adsorbate-free Ru(0001), surface Ru atom (bonded to H and 9 Ru, and to C of the adsorbate; level with the adsorbate-free surface's top heavy atom; one of 2 alike) beside intact adsorbed Hf(MeCp)2Me(OMe), coverage 0.63 × 10¹⁴ cm⁻² | PBEsol ΔSCF on r2SCAN+rVV10 geometries (remark: its lab check passed, but had no case like this; partly dissociated, with a bond stretched by over 18%; at best metastable, as a reacted form is lower) | Ru 3d5/2 BE (vs. EF, one-point calibration to experiment) 279.73 eV | Ru 3d5/2 core-level shift with respect to the substrate line -0.27 eV